Computed values

NbUB₄ in P6/mmm, No. 191 by DFT-r2SCAN -> average volume per atom 10.2 Å^3/atom
In₃NiSr in Pnma, No. 62 by DFT-r2SCAN -> average volume per atom 23.6 Å^3/atom
Ga₃ZnZr₄ in Pmm2, No. 25 by DFT-r2SCAN -> average volume per atom 19.2 Å^3/atom
Al₂AuSc₃ in P4/mmm, No. 123 by DFT-r2SCAN -> average volume per atom 19.4 Å^3/atom